Crystal & Symmetry & Case & Theory & Result \\
\hline
TiPt$_{2}$ & Immm & - & r²SCAN & magnetization M 0.0 μ_B/atom \\
KNaUSiO$_{6}$ & P4$_{2}$/m & - & r²SCAN & formation enthalpy -2.9 eV/atom \\
MgNa2SiTe4 & I-4, no. 82 & - & r²SCAN+rVV10 & magnetization M 0.0 μ_B/atom \\
ZrTa2C3 & C2/m & - & PBEsol & V/N 11 Å³ per atom \\
Sc$_{2}$Zr$_{3}$C$_{3}$O$_{3}$ & P2$_{1}$/m & - & r²SCAN & V/N 12 Å³ per atom \\
Al$_{2}$Te$_{5}$ & C2/c & - & rev-vdW-DF2 & V/N 34 Å³ per atom \\
Mn$_{2}$FeN$_{3}$ & P$\bar{3}$m1 & - & r²SCAN & magnetization M 0.0 μ_B/atom \\
CuTcO$_{4}$ & Cmcm & - & HSE06 & theoretical smallest direct gap 1.12 eV \\
SrB$_{2}$O$_{2}$S$_{2}$ & Pbcn & - & r²SCAN & D$_{calc}$ 2.67 g/cm3; signed distance to the hull of all other phases (positive above) 50 meV atom⁻¹; atomization energy per atom 5.69 eV/atom \\
Rb15LiAg8Tb8Cl48 & R3m & no spin & r²SCAN+rVV10 & D$_{calc}$ 3.60 g/cm3 \\
GdLu$_{2}$Al$_{5}$O$_{12}$ & I4$_{1}$/acd & - & r²SCAN+rVV10 & V/N 11 Å³ per atom \\
Hf3V2Si3 & P63/mcm & (10-10) surface & r²SCAN & specific surface energy 2.1 J/m^2 \\
CdAlBS$_{4}$ & I$\bar{4}$ & - & r²SCAN+rVV10 & magnetization M 0.0 μ_B/atom \\
CoRuPd & R-3m & (0001) surface & r²SCAN & E$_{ad}$ (intact H$_{2}$O, r2SCAN) -0.53 eV \\
Tl$_{2}$Ni$_{2}$O$_{7}$ & Fd$\bar{3}$m & neutral V$_{O}$ & r²SCAN & total magnetic moment change ΔM upon vacancy formation 0.00 μ_B \\
BiInO$_{3}$ & Pnma & - & HSE06 & theoretical band gap E$_{g}$ 3.7 eV \\